formula  case  functional  remark  result
gas-phase reaction AlMe2(OiPr) → AlHMe2 + Me2CO  -  r2SCAN-D4//PBE0-D3(BJ)  not checked against measurements; the saddle lies below the separated products  one-step enthalpic barrier at 298 K 121.5 kJ/mol
gas-phase reaction InH2(NEt2) → InH + HNEt2  -  PBE0-D3(BJ)  not checked against measurements  one-step enthalpic barrier at 298 K 180.6 kJ/mol; single-step entropy of the transition state relative to the reactants at 298 K and 1 bar -1 J/(mol K)
gas-phase reaction MoO2Br2 + cyclo[NHSiH2NHSiH2] → MoO2(cyclo[NSiH2NHSiH2])Br + HBr  second reactant: a molecular model of a silazane ring of two Si; surface modeled: silicon nitride  r2SCAN-D4//ωB97X-D3(BJ)  not checked against measurements; a structure keeps a stray imaginary mode  activation enthalpy at 298 K relative to the separated reactants on the singlet surface 40.3 kJ/mol
gas-phase abstraction pathway from NbCl₅ + H to NbCl₄ + HCl  -  PBE0-D3(BJ)//ωB97X-D3(BJ)  the same calculation in ωB97M-V missed its lab check on activation energies  enthalpy of the doublet transition state relative to the separated reactants at 298 K 0.4 kJ/mol